crystal  functional  shortest bond from adsorbate Pt to surface Pt [Å]  shortest bond from adsorbate C to surface Pt [Å]  longest Pt-C bond length within the adsorbate [Å]  C-H bond length within the adsorbate [Å]
Pt(111) with adsorbed Pt(CH2)(CH3)  rev-vdW-DF2  2.60  2.04  2.03  1.10